First-principles data

| crystal | system | functional | remark | result |
|---|---|---|---|---|
| solution-phase reaction SiHF3 + H2O → SiF3(OH) + H2 (solvent: water) | pure water as a continuum only, non-dissociated solutes at 1 mol/L | DLPNO-CCSD(T)/CBS//B3LYP-D4 plus ωB97M-V/SMD solvation | checked against only a few measurements | Gibbs energy of reaction at 25 °C -85.4 kJ/mol |
| formation of SiF(OH)3 and Al(OH)3(H2O) from HF and Si(OH)3(OAl(OH)2(H2O)) in an aqueous medium | pure water as a continuum only, non-dissociated solutes at 1 mol/L | ωB97M-V/SMD//B3LYP-D4 | checked against only a few measurements; the continuum hydrates HF too weakly | Gibbs energy of reaction at 25 °C -18.2 kJ/mol; electronic energy of reaction 1.9 kJ/mol |